Calculated properties

1. HfZrSi₂O₈ (I4̄m2), Al_Si center (site 2 of 2), 1-in-6 replacement: PBEsol lattice constant a 6.597 Å, lattice constant c 6.028 Å, mean distance from the doped site to its 4 nearest neighbours 1.732 Å, change in volume per atom 1.149 %
2. double perovskite LiLa₂RuO₆, (010) surface plane, 11.6 Å thick film: optB88-vdW (remark: not the ground state) largest spin moment on one atom 1.784 μB